DFT results

- an O vacancy near the interface of HfSiO4 on Si(001), 5.7 Å into the amorphous HfSiO4 from interface 2, the lower (001) face of Si against HfSiO4, at a site bonded to 2 Si: HISS (remark: one site in one model; not converged with the cell's size; a lower structure may be missing; the same calculation in HSE06 missed its lab check) effective correlation energy U_eff at charge state +1 -1.49 eV
- self-trapped holes (a peroxide at charge +2) in amorphous In-Ga-Zn oxide (In:Ga:Zn = 1:2:1), on atoms within a few Å of an O site at the top of the valence band, originally bonded to Ga at 1.92 Å, Zn at 1.92 Å, Zn at 1.95 Å, In at 2.41 Å: HISS (remark: a learned potential made the glass; not checked against measurements, and a related check on crystals missed; a single hole may be bound too weakly; one site in one model; includes a lasting rearrangement of the glass) effective two-electron correlation energy (U_eff) -0.62 eV
- O interstitial in low-density amorphous InGaZnO4 (5.24 g/cm³), peroxo site (q = 0 geometry), O(1)–In 2.18/2.21 Å, O(2)–Ga 1.96 Å, O(2)–In 2.22 Å: HSE06 (relaxed in HSE06) (remark: a learned potential made the glass; not checked against measurements, and a related check on crystals missed; one site in one model; a lower form of another sort isn't counted) effective two-electron correlation energy (U_eff) -0.92 eV
- interstitial O in amorphous Ga-Zn-O with an Ga/Zn atomic ratio of 1/5, site optimized at q = 0 to a peroxide unit, with Zn neighbors 1.99 and 2.02 Å from one O and 2.05 and 2.12 Å from the other: DFT-HSE06 (remark: a learned potential made the glass; not checked against measurements, and a related check on crystals missed; a single hole may be bound too weakly; one site in one model) effective two-electron correlation energy (U_eff) -0.05 eV
- one N atom replacing one O atom in amorphous In-Ga-Zn oxide (In:Ga:Zn atomic ratio 4:1:1), O site, original bond lengths 2.07 Å (Ga) and 2.18, 2.19, 2.20 Å (In): HSE06 (relaxed in HSE06) (remark: a learned potential made the glass; not checked against measurements, and a related check on crystals missed; one site in one model) effective two-electron correlation energy (U_eff) 0.16 eV
- O-vacancy defect near the interface between Al2O3 and Al0.25Ga0.75N(0001), interface 1, Al0.25Ga0.75N (0001) (Ga face)/amorphous Al2O3, d = 2.7 Å into the Al2O3, site bonded to 4 Al atoms: DFT-r2SCAN (remark: one site in one model; includes a wider rearrangement of the stack; not converged with the cell's size; a lower structure may be missing; the same calculation in HSE06 missed its lab check) effective correlation energy U_eff at charge state +1 -1.46 eV
- O vacancy in the vicinity of the a-InGaZnO4/a-SiO2 interface (model no. 2), 0.5 Å from interface 1 in a-InGaZnO4, coordinated by 1 In, 1 Si and 1 Zn: TASK (remark: one site in one model; includes a wider rearrangement of the stack; not converged with the cell's size; a lower structure may be missing; the same calculation in HSE06 missed its lab check) effective correlation energy U_eff at charge state +1 -0.56 eV
- interstitial O in amorphous Ga-Zn-O with an Ga/Zn atomic ratio of 1/2, where the defect of charge 0 is a peroxide species, first O coordinated to Ga at 1.89 Å and Zn at 1.98 Å, second to Zn at 1.96 and 1.98 Å: DD-PBE0 (remark: a learned potential made the glass; not checked against measurements, and a related check on crystals missed; a single hole may be bound too weakly; one site in one model) effective two-electron correlation energy (U_eff) -0.34 eV
- interstitial O in amorphous In-Ga-Zn oxide (In:Ga:Zn = 3:2:1), at a site where it rests at charge 0 as a peroxide ion, with O bonded to Zn at 2.10 Å, In at 2.13 Å, In at 2.37 Å, and O bonded to Ga at 2.08 Å, In at 2.27 Å, In at 2.58 Å: HISS (remark: a learned potential made the glass; not checked against measurements, and a related check on crystals missed; a single hole may be bound too weakly; one site in one model) effective two-electron correlation energy (U_eff) -1.29 eV
- self-trapped holes (a peroxide at charge +2) in amorphous In-Zn oxide (In:Zn = 5:1), on atoms within a few Å of an O site at the top of the valence band, originally bonded to Zn at 1.87 Å, Zn at 1.88 Å, In at 2.07 Å: DFT-r2SCAN (remark: a learned potential made the glass; not checked against measurements, and a related check on crystals missed; a single hole may be bound too weakly; one site in one model; the holes would rather be in the valence band) effective two-electron correlation energy (U_eff) 0.14 eV
- oxygen vacancy near the a-Al2O3/a-In3GaZn2O8 interface, d = 2.0 Å from interface 1 into a-Al2O3, first shell 2 Al / 1 In: DFT-HSE06 (remark: one site in one model; a nearby site is lower; a lower state of another sort isn't counted; includes a wider rearrangement of the stack; not converged with the cell's size; a lower structure may be missing; this method missed its lab check) effective correlation energy U_eff at charge state +1 -1.05 eV
- Si dangling bond (Si₂Ge back-bonds) near the interface of HfO2/SiO2 with Si0.5Ge0.5(001) strained to the Si lattice, depth 0.6 Å in Si0.5Ge0.5 from interface 1, upper Si0.5Ge0.5(001)/SiO2 interface: DFT-r2SCAN (remark: one site in one model; the same calculation in HSE06 failed its lab check on Si and SiC) effective correlation energy U_eff at charge state 0 0.45 eV
- interstitial H near the interface of SiO2 on the polar faces of 4H-SiC, 4.7 Å into the 4H-SiC from interface 2, the C face, (000-1), of 4H-SiC against SiO2, bonded to 1 C + 1 Si at charge +1, bonded to 3 Si at charge -1: DFT-HSE06 (remark: one site in one model; this method missed its lab check) effective correlation energy U_eff at charge state 0 -1.13 eV
- amorphous indium zinc oxide (1:5 In:Zn) with one O replaced by N, parent site O, CN = 3: Zn (1.94 Å), In (2.09 Å), In (2.25 Å): DFT-HSE06 (remark: a learned potential made the glass; not checked against measurements, and a related check on crystals missed; a single hole may be bound too weakly; one site in one model; may include the glass's own relaxation) effective two-electron correlation energy (U_eff) -0.86 eV
- an interstitial O2 molecule in amorphous In-Ga oxide (In:Ga = 1:1), at a site beside a void where it rests at charge 0 as a triplet O2 molecule, with O bonded to no metal, and O bonded to no metal: DFT-r2SCAN (remark: a learned potential made the glass; not checked against measurements, and a related check on crystals missed; one site in one model) effective two-electron correlation energy (U_eff) 0.16 eV
- interstitial O in amorphous In-Ga-O with an In/Ga atomic ratio of 3/1, site hosting a peroxo group at defect charge 0, one O having In neighbors at 2.11 and 2.13 Å, its partner In at 2.12 Å and Ga at 2.14 Å: DFT-HSE06 (remark: a learned potential made the glass; not checked against measurements, and a related check on crystals missed; a single hole may be bound too weakly; one site in one model; includes a lasting rearrangement of the glass) effective two-electron correlation energy (U_eff) -1.09 eV
- As on Ga's site near the interface of Al2O3 on As-terminated In0.5Ga0.5As(001), 2.2 Å into the In0.5Ga0.5As from interface 2, the lower As-terminated (001) face of In0.5Ga0.5As against Al2O3, at a site bonded to 4 As: HISS (remark: one site in one model; includes a wider rearrangement of the stack; the same calculation in HSE06 missed its lab check) effective correlation energy U_eff at charge state +1 0.13 eV
- O vacancy near the interface of the (001) face of monoclinic ZrO2 on amorphous SiO2, depth 5.9 Å into m-ZrO2 measured from interface 1, 3 Zr neighbours: DFT-HSE06 (remark: one site in one model; this method missed its lab check) effective correlation energy U_eff at charge state +1 0.49 eV, effective correlation energy U_eff at charge state 0 0.98 eV, effective correlation energy U_eff at charge state -1 0.22 eV
- amorphous gallium zinc oxide (1:1 Ga:Zn) with one O replaced by N, parent site O, CN = 3: Ga (1.79 Å), Zn (1.90 Å), Zn (1.95 Å): DD-PBE0 (remark: a learned potential made the glass; not checked against measurements, and a related check on crystals missed; a single hole may be bound too weakly; one site in one model; includes a lasting rearrangement of the glass) effective two-electron correlation energy (U_eff) 0.46 eV
- molecular O2 at an interstitial site in a-Ga2O3, cavity-adjacent position occupied in the 0 charge state by spin-triplet O2, both O atoms uncoordinated by metal: DD-PBE0 (remark: a learned potential made the glass; not checked against measurements, and a related check on crystals missed; one site in one model) effective two-electron correlation energy (U_eff) -0.08 eV
- O interstitial in amorphous In-Ga-Zn-O (In:Ga:Zn = 10:1:1), O_a–O_b peroxo species when q = 0, r(O_a–In) = 2.12 Å, r(O_a–Ga) = 2.15 Å, r(O_b–In) = 2.17, 2.18 Å: HSE06 (relaxed in HSE06) (remark: a learned potential made the glass; not checked against measurements, and a related check on crystals missed; one site in one model; a lower form of another sort isn't counted) effective two-electron correlation energy (U_eff) -0.67 eV
- interstitial O in amorphous Ga-Zn oxide (Ga:Zn = 5:1), at a site where it rests at charge 0 as a peroxide ion, with O bonded to Ga at 1.88 Å, Zn at 2.33 Å, and O bonded to Ga at 1.96 Å, Zn at 2.05 Å: DD-PBE0 (remark: a learned potential made the glass; not checked against measurements, and a related check on crystals missed; a single hole may be bound too weakly; one site in one model) effective two-electron correlation energy (U_eff) -0.89 eV
- interstitial O in amorphous In-Ga-Zn oxide (In:Ga:Zn = 2:1:2), at a site where it rests at charge 0 as a peroxide ion, with O bonded to Ga at 2.05 Å, In at 2.24 Å, and O bonded to Ga at 1.91 Å, In at 2.21 Å: DD-PBE0 (remark: a learned potential made the glass; not checked against measurements, and a related check on crystals missed; a single hole may be bound too weakly; one site in one model) effective two-electron correlation energy (U_eff) -0.47 eV
- interstitial O in amorphous In-Zn-O with an In/Zn atomic ratio of 1/3, at a site where it rests at charge 0 as a peroxide ion, with O bonded to Zn at 2.06 Å, Zn at 2.06 Å, In at 2.40 Å, and O bonded to Zn at 1.96 Å, Zn at 2.16 Å, Zn at 2.24 Å: DFT-HSE06 (remark: a learned potential made the glass; not checked against measurements, and a related check on crystals missed; a single hole may be bound too weakly; one site in one model; includes a lasting rearrangement of the glass; a lower form of another sort isn't counted) effective two-electron correlation energy (U_eff) -2.00 eV
- interstitial O in amorphous In-Ga oxide (In:Ga = 2:1), at a site where it rests at charge 0 as a peroxide ion, with O bonded to Ga at 2.02 Å, Ga at 2.02 Å, In at 2.30 Å, and O bonded to In at 2.20 Å, In at 2.21 Å: DD-PBE0 (remark: a learned potential made the glass; not checked against measurements, and a related check on crystals missed; a single hole may be bound too weakly; one site in one model) effective two-electron correlation energy (U_eff) -0.90 eV
- amorphous indium zinc oxide (1:2 In:Zn) with one O replaced by N, site: O, original bond lengths: O–Zn 2.02 and 2.04 Å, O–In 2.09 and 2.16 Å: HISS (remark: a learned potential made the glass; not checked against measurements, and a related check on crystals missed; a single hole may be bound too weakly; one site in one model) effective two-electron correlation energy (U_eff) 0.13 eV
- a Si dangling bond (backed by three O) near the interface of SiO2 on Si0.75Ge0.25(110) strained to Si, 4.3 Å into the amorphous SiO2 from interface 2: DFT-HSE06 (remark: one site in one model; this method missed its lab check) effective correlation energy U_eff at charge state 0 1.16 eV
- interstitial O in amorphous In-Ga-Zn oxide (In:Ga:Zn = 5:1:3), at a site where it rests at charge 0 as a peroxide ion, with O bonded to Ga at 1.92 Å, In at 2.46 Å, In at 2.61 Å, and O bonded to Zn at 2.11 Å, In at 2.15 Å: DD-PBE0 (remark: a learned potential made the glass; not checked against measurements, and a related check on crystals missed; a single hole may be bound too weakly; one site in one model) effective two-electron correlation energy (U_eff) -0.31 eV
- O interstitial in amorphous In-Ga-Zn-O (In:Ga:Zn = 1:3:2), peroxide-type site, coordination in charge state 0: O_a (Ga 1.87 Å, Zn 2.05 Å), O_b (Zn 2.07 Å, In 2.14 Å): DFT-HSE06 (remark: a learned potential made the glass; not checked against measurements, and a related check on crystals missed; a single hole may be bound too weakly; one site in one model; a lower form of another sort isn't counted) effective two-electron correlation energy (U_eff) -1.20 eV
- oxygen vacancy near the a-Al2O3/a-InGa3Zn2O8 interface, 1.9 Å deep in the a-Al2O3 layer measured from interface 2, bonded to 2 Al: TASK (remark: one site in one model; not converged with the cell's size; a lower structure may be missing; the same calculation in HSE06 missed its lab check) effective correlation energy U_eff at charge state +1 -1.27 eV
- interstitial O2 in a-InGaZnO with In:Ga:Zn = 5:1:6, void-adjacent site average: DD-PBE0 (remark: a learned potential made the glass; not checked against measurements, and a related check on crystals missed) effective two-electron correlation energy (U_eff) 0.43 eV
- a Ge vacancy near the interface of pseudomorphic Si0.75Ge0.25 on Si(001), 2.1 Å into the Si0.75Ge0.25 from interface 1, at a site bonded to 4 Si: HISS (remark: one site in one model; a nearby site is lower; a lower state of another sort isn't counted; the same calculation in HSE06 missed its lab check) effective correlation energy U_eff at charge state +1 0.23 eV, effective correlation energy U_eff at charge state 0 0.53 eV, effective correlation energy U_eff at charge state -1 0.19 eV